optPBE-vdW predicts that zinc-site indium (In_Zn) (8-fold site) in Ir2AuZn3 [C2/m] (substituted fraction x = 1/12) (remark: doubtful: it includes the strain energy of another functional's geometry) has a substitution energy of 0.70 eV.
DFT-HSE06 predicts that fluorine-site oxygen (O_F) in Cs2CaMnF6 [Fm-3m] (substituted fraction x = 1/18) has a substitution energy of 3.00 eV.